crystal	system	functional	remark	atomic spin population (Voronoi partitioning) [electrons]
c-elemental silicon	Sn_Si-C_i complex, charge +1, spin 1/2, about Cs symmetry, nucleus: Si with 4 Si at 2.31 to 2.36 Å, 3.39 Å from the atom with the most spin, mean of 2 alike	DD-PBE0 on HSE06 geometries	sensitive to the k-mesh	0.036